First-principles data

compound & case & functional & remark & E$_{B}$(C 1s) (adsorbate-free surface E$_{vac}$ = 0, calibrated to one experimental line) [eV] \\
\hline
amorphous HfO2 with 6.7 F per nm² & C atom (bonded to 3 H and Al; C-Al 1.93 Å) of intact adsorbed AlMe2Cl, coverage 0.84 per nm² & HSE06 ΔSCF on r²SCAN+rVV10 geometries & its lab check passed, but had no case like this; one small patch, and a learned potential made the glass; the surface is metastable, as it has a lower form & 288.31 \\
hydroxylated α-Al2O3(0001), with 15.3 bridging OH per nm² & C atom (bonded to 3 H and C; one of 5 alike) of intact adsorbed Nb(OEt)5, coverage 0.73 per nm² & HSE06 ΔSCF on r²SCAN+rVV10 geometries & its lab check passed, but had no case like this & 289.31 \\
a-SiO$_{2}$ (4.1 F/nm²) & C atom (bonded to H, 2 C and Hf; one of 8 alike) of intact adsorbed Hf(MeCp)2Me(OMe), 0.69 nm⁻² coverage & HSE06 ΔSCF on r²SCAN+rVV10 geometries & its lab check passed, but had no case like this; one small patch, and a learned potential made the glass; the surface is metastable, as it has a lower form; partly dissociated, with a bond stretched by over 18% & 290.48 \\
hydroxylated anatase TiO2(001), with 4.7 terminal OH per nm² & C atom (bonded to 3 H and O; one of 3 alike) of intact adsorbed Si(nPr)(OMe)3, coverage 0.78 per nm² & PBEsol ΔSCF on r²SCAN+rVV10 geometries & its lab check passed, but had no case like this; the real surface's full reconstruction is left out & 291.85 \\